Calculations on ScPSe [P4/nmm, #129] with r2SCAN+rVV10 yield a volume of 18 Å³/atom.
Calculations on Ba2NiP [Amm2] with r2SCAN yield a volume of 28 Å³/atom.
With r2SCAN, we obtain for Na₂CaGeO₄ [P4̄2₁c, #114] (without spin polarization) a volume of 13 Å³/atom.
Calculations on NaGe₂N₃ [Cm, #8] with r2SCAN yield a volume of 12 Å³/atom.